Crystal	Symmetry	Functional	Remark	Result
Al₂₁Pd₈	No. 88	RPBE//rev-vdW-DF2	not checked against measurements; counts from a falsely ferromagnetic state of an element	Gibbs formation energy at 200 °C, harmonic phonons -0.526 eV per atom; Gibbs formation energy at 300 °C, harmonic phonons -0.524 eV per atom; Gibbs formation energy at 400 °C, harmonic phonons -0.523 eV per atom
Al₈Mo₃	No. 12	optB88-vdW//rev-vdW-DF2	not checked against measurements	Gibbs formation energy at 200 °C, harmonic phonons -0.298 eV per atom; Gibbs formation energy at 300 °C, harmonic phonons -0.292 eV per atom; Gibbs formation energy at 400 °C, harmonic phonons -0.286 eV per atom
vanadium tetraphosphide	No. 15	RPBE//rev-vdW-DF2	not checked against measurements	harmonic Gibbs free energy of formation at 200 °C from solid V and black phosphorus -0.327 eV per atom; harmonic Gibbs free energy of formation at 300 °C from solid V and black phosphorus -0.321 eV per atom; harmonic Gibbs free energy of formation at 400 °C from solid V and black phosphorus -0.315 eV per atom
α-tungsten monoboride	-	RPBE//rev-vdW-DF2	not checked against measurements	Gibbs formation energy at 200 °C, harmonic phonons -0.380 eV per atom; Gibbs formation energy at 300 °C, harmonic phonons -0.382 eV per atom; Gibbs formation energy at 400 °C, harmonic phonons -0.384 eV per atom